r²SCAN run on (110)-oriented Bi3NbO7 surface (space group P-1), outermost layer a half layer of Bi, subsurface 2 O finished: outer atoms move out from slab middle (Bi) = -0.24 Å
r²SCAN+rVV10 run on (010)-oriented Si2Te surface (space group Cmcm), outermost layer Te, subsurface Si finished: outer atoms move out from slab middle (Te) = -0.01 Å
r²SCAN run on (100)-oriented B2 TiRu surface, outermost layer a half layer of Ru, subsurface Ti finished: outer atoms move out from slab middle (Ru) = -0.27 Å
r²SCAN run on (100)-oriented CuAs2O6 surface (space group C2/c), outermost layer O, subsurface O, As and O finished: outer atoms move out from slab middle (O) = -0.19 Å